Calculated properties

Task: estimate the EAM (force field) result for Pd₂CuAl (space group P6̄m2, hexagonal) (at 4 GPa) (remark: doubtful: it relaxed to a cell whose proportions differ from the given one's by over 8%).
Answer: volume 14 A^3/atom

Q: What does DFT (PBE) give for CsRb3H2Br2 (space group I4/mmm)?
A: The volume is 40 A^3/atom.